Sc$_{2}$AsO in R$\bar{3}$m; DFT (r2SCAN); ΔE$_{f}$: -2.13 eV atom⁻¹
C$_{4}$H$_{20}$MnN$_{4}$O$_{18}$V$_{6}$ in P$\bar{1}$; r2SCAN+U+rVV10; distance between the nearest nitrogen and hydrogen atoms: 1.03 Å; distance between the nearest hydrogen and carbon atoms: 1.09 Å; distance between the nearest vanadium and oxygen atoms: 1.62 Å; distance between the nearest hydrogen and oxygen atoms: 1.65 Å; distance between the nearest manganese and oxygen atoms: 2.12 Å
Ta$_{7}$Mo in R$\bar{3}$m; DFT (r2SCAN); average partial charge on tantalum by Bader partitioning: 0.09 e; average partial charge on molybdenum by Bader partitioning: -0.64 e
SrPdAgSb$_{2}$ in P4/nmm, 121Sb nuclear gamma resonance (NGR) spectrum; DFT (r2SCAN); mean IS (vs. InSb): 0.10 mm/s
K2LaSmSe4 in P2/m; hybrid DFT (HSE06) (remark: 4f levels left out); calculated band-gap energy: 2.79 eV
CrIrPd2 in P4/mmm, 193Ir Mössbauer spectrum; DFT (r2SCAN); chemical isomer shift of Ir relative to iridium metal: 0.34 mm/s
LaMg$_{2}$Co in Cmcm; DFT (r2SCAN); average partial charge on lanthanum by Bader partitioning: 0.96 e; average partial charge on magnesium by Bader partitioning: 0.94 e; average partial charge on cobalt by Bader partitioning: -2.85 e
Cs$_{3}$RbCu$_{2}$F$_{9}$ in P$\bar{3}$m1; DFT (r2SCAN); volume per atom: 17.3 Å^3/atom